{"compound": "gas-phase reaction MoOCl4 + Si(OOH)(OSiH3)3 → Mo(OOSi(OSiH3)3)(OH)Cl4", "system": "second reactant: a molecular model of a hydroperoxide; surface modeled: silica", "method": "r2SCAN-D4//ωB97X-D3(BJ)", "remark": "not checked against measurements; another of the model's groups binds in the highest saddle, which may lie too low", "Δ‡H at 298 K (singlet PES, referenced to separated reactants) [kJ/mol]": 73.4}
{"compound": "gas-phase reaction PH2(iBu) → PH + isobutane", "method": "CCSD(T)//PBE0-D3(BJ)", "remark": "not checked against measurements; the products need a change of spin", "one-step enthalpic barrier at 298 K [kJ/mol]": 254.5}
{"compound": "gas-phase reaction Ru(EtCp)2 + C6H5OH → Ru(OC6H5)(EtCp) + EtCpH", "system": "second reactant: a molecular model of a phenolic hydroxyl; surface modeled: an oxidised carbon mask, or a resist; EtCpH: 1-ethylcyclopentadiene", "method": "r2SCAN-D4//ωB97X-D3(BJ)", "remark": "not checked against measurements; the saddle lies below the separated products", "Δ‡H at 298 K (singlet PES, referenced to separated reactants) [kJ/mol]": 153.8}
{"compound": "the gas-phase reaction Mo(N(CH3)2)4 → MoH(N(CH3)2)3 + CH3NCH2", "method": "r2SCAN+rVV10//PBE0-D3(BJ)", "remark": "the same calculation in ωB97M-V missed its lab check on main-group barriers; the saddle lies below the separated products; the products need a change of spin", "enthalpy barrier at 298 K for one step [kJ/mol]": 92.9}